Crystal & Space group & System & Method & Remark & Formation enthalpy [eV] \\
\hline
ordered In0.875Al0.125Sb & Amm2 & neutral Al on the In site (site 2 of 4), relative to the pure elements, supercell of 32 atoms & r2SCAN+rVV10 & - & -0.1 \\
KNaZn3O4 & Cm & neutral Na on the Zn site (site 2 of 3), relative to the pure elements, supercell of 27 atoms & HSE06 & doubtful: it includes the strain energy of another functional's geometry & 2.0 \\